Computed values

Within HSE06+SOC, p-type transport in LaGaTiO5 in C2/c is found to have a thermopower S with 1e+18 carriers/cm³ at 600 K of 781 μV/K, a thermopower S with 1e+19 carriers/cm³ at 600 K of 583 μV/K, a thermopower S with 1e+20 carriers/cm³ at 600 K of 385 μV/K and a thermopower S with 1e+21 carriers/cm³ at 600 K of 194 μV/K.